1. HfFeAl₅ (space group P4/mmm): DFT-HSE06 density of states within about 0.4 eV of the Fermi level 0.293 states/eV per atom